Computed values

We ran DFT (r2SCAN) on HgAu5Cu2 (space group I4/mmm) and found that its ΔEf is 0.0 eV per atom.

We ran DFT (LDA) on PbMg3SeTe3 (space group P3m1) (remark: doubtful: it includes the strain energy of another functional's geometry) and found that its ΔEf is -0.7 eV per atom.

When RbCd2BO3Cl2 (space group R32) is calculated with hybrid DFT (HSE06), the ΔEf is -1.8 eV per atom.

When SrZn3Al4 (space group P4/mmm) is calculated with PET-MAD-S 1.6 (machine-learned potential), the ΔEf is -0.2 eV per atom.

We ran rev-vdW-DF2 on SrPt3Ga2 (space group P6/mmm) and found that its ΔEf is -0.8 eV per atom.

When BaN2 (C2/c) is measured, the formation enthalpy is -41 kcal/mol (298 K). We ran hybrid DFT (HSE06) on BaN2 (space group C2/c) and found that its ΔEf is -0.4 eV per atom.

We ran DFT (PBEsol) on Mg4ZnS4Se (space group R3m) and found that its ΔEf is -1.3 eV per atom.

When ordered TiPtGe0.5Si0.5 (space group R3m) is calculated with SCAN (remark: doubtful: it includes the strain energy of another functional's geometry), the ΔEf is -1.2 eV per atom.

We ran PBEsol+SOC on CuZrGe (space group I4/mmm) (remark: doubtful: it includes the strain energy of another functional's geometry) and found that its ΔEf is -0.7 eV per atom.

When Ca3HfZr2Sb6 (space group Cm) is calculated with DFT (r2SCAN), the ΔEf is -0.9 eV per atom.

When Ta2WTi2 (space group I4mm) is calculated with WC (remark: doubtful: it includes the strain energy of another functional's geometry), the ΔEf is 0.1 eV per atom.

When RbCdIrBr4Cl2 (space group C2) is calculated with hybrid DFT (HSE06), the ΔEf is -1.1 eV per atom.

We ran r2SCAN+SOC on GeSn2Te2Se (space group C2) (remark: doubtful: it includes the strain energy of another functional's geometry) and found that its ΔEf is -0.2 eV per atom.

When Rb2HgTe (space group Fm-3m) is calculated with DFT (r2SCAN), the ΔEf is -0.9 eV per atom.

When Y3Sc2InN6 (space group C2/m) is calculated with DFT (LDA) (remark: doubtful: it includes the strain energy of another functional's geometry), the ΔEf is -1.8 eV per atom.

We ran RPA@PBEsol on RhAu3 (space group Pm-3m) (remark: doubtful: it includes the strain energy of another functional's geometry) and found that its ΔEf is 0.2 eV per atom.

When LaCaSi4 (space group I-4m2) is calculated with DFT (PBEsol), the ΔEf is -0.6 eV per atom.

When L10 VRh is calculated with PET-OMat-S (machine-learned potential), the ΔEf is -0.4 eV per atom.

When Cu6BSn2 (space group Fm-3m) is calculated with BLYP, the ΔEf is 0.3 eV per atom.

We ran TPSS on ordered Cd0.2Zn0.8Se (space group R3m) (remark: doubtful: it includes the strain energy of another functional's geometry) and found that its ΔEf is -0.6 eV per atom.

We ran DFT (r2SCAN) on TiPtGe (space group P-62m) and found that its ΔEf is -0.8 eV per atom.

When MgPb2Br5Cl (space group Cm) is calculated with PET-OMat-S (machine-learned potential), the ΔEf is -1.3 eV per atom.

When Zn2GeO4 (space group I-42m) is calculated with AM05, the ΔEf is -1.6 eV per atom.

We ran hybrid DFT (HSE06) on V2Mo (space group Fmmm) (remark: doubtful: it includes the strain energy of another functional's geometry) and found that its ΔEf is -0.1 eV per atom.

When NdIrSi3 (space group I4mm) is calculated with SevenNet-0 (machine-learned potential), the ΔEf is -0.8 eV per atom.

We ran MACE-MPA-0 (machine-learned potential) on Na3SeO4H (space group P-43m) and found that its ΔEf is -1.2 eV per atom.

We ran hybrid DFT (HSE06) on La2Y3Ta2O12 (space group C2/m) and found that its ΔEf is -3.4 eV per atom.

We ran optB88-vdW on MgSc2HfN4 (space group P2/m) (remark: doubtful: it includes the strain energy of another functional's geometry) and found that its ΔEf is -1.9 eV per atom.

When CdPb3S4 (space group Pm-3m) is calculated with DFT (r2SCAN), the ΔEf is -0.6 eV per atom.

When ZrCu2In (space group Pmmm) is calculated with r2SCAN+SOC (remark: doubtful: it includes the strain energy of another functional's geometry), the ΔEf is -0.1 eV per atom.

When In3Pb (space group Pm-3m) is calculated with hybrid DFT (HSE06) (remark: doubtful: it includes the strain energy of another functional's geometry), the ΔEf is 0.0 eV per atom.

When ordered In0.75Ga0.25As0.75Sb0.25 (space group Pmm2) is calculated with DFT (LDA), the ΔEf is -0.2 eV per atom.